Computed values

Calculations on GeSiO4 in I-4 (+2% uniaxial strain along [001]) with PBEsol yield a unit cell dimension a of 4.950 Å, a c of 7.598 Å, a ρ_calc of 2.938 g cm⁻³, a mean distance to the closest neighbouring atom of 1.650 Å, a smallest first-neighbour distance of silicon of 1.631 Å and a longest Si–neighbour distance in the first coordination sphere of 1.631 Å.
With CHGNet 0.3.0 (machine-learned potential), we obtain for rock-salt ScN in Fm-3m a polycrystalline longitudinal elastic wave velocity vl of 7.844 km s⁻¹, a transverse sound velocity vt of the polycrystalline aggregate of 3.974 km s⁻¹ and an elastic-constant Debye temperature TD of 586.5 K. As measured, it has a Debye temperature of 721 K.
Calculations on quartz-type aluminum arsenate (+3% (0001) biaxial strain) with PBE yield a total energy per atom referenced to zero strain of 4.293 meV/atom and an average in-plane stress (tensile positive) of 1.685 GPa.
With PBEsol, we obtain for C2 Si1 Ti1 in P3m1 (P3m1-type order, 12% pairs of dissimilar atoms) an E_form of -0.16 eV per atom.
Calculations on Pt2 Si2 Th1 in P4/nmm (-2% (001) biaxial strain) with CHGNet 0.3.0 (machine-learned potential) yield a volume per atom of 18.0 Å^3/atom.
Calculations on potassium lutetium sulfide (KLuS2) in R-3m with r2SCAN yield a static dielectric constant ε0 of 10.9.
Calculations on As1 F1 Re1 in P-6m2 with LDA yield an electronic density of states near the Fermi level (within about 0.2 eV) of 0.700 states/eV per atom.
Calculations on a 2D sheet of Mo1 S1 Se1 (uniaxial ΔL/L0 = +1.6% along the in-plane direction orthogonal to a shortest lattice vector) with GFN1-xTB (tight binding) yield a hole eff. mass (directional harmonic avg.) of 1.377 m₀, a total energy per atom referenced to zero strain of 1.872 meV/atom and a uniaxial stress (tension positive) of 1.152 N/m.